Simulation summary

At the ωB97M-V/SMD//B3LYP-D4 level, Si-C scission of Si(OH)3-CH2OH by HF2⁻ in water, modelling a low-k film before or after plasma exposure (associative pathway, 3 additional explicit waters, etchant concentration 1 mol/L) (remark: this method missed its lab check) shows a Gibbs energy of the reactant complex relative to the separated reactants (25 °C) of 9.0 kJ/mol.
At the HSE06 level, La on Zr's site next to Ti on Hf's site in HfZrO4 in Pc (polar orthorhombic phase, Hf and Zr in alternate (001) planes, charge -2, spin 1/2, about C1 symmetry, nucleus: O with 1 Ti at 1.92 Å, 1 Hf at 2.03 Å and 1 La at 2.40 Å, 1.92 Å from the atom with the most spin) shows a net p spin on the atom (in its PAW sphere) of -0.010 electrons.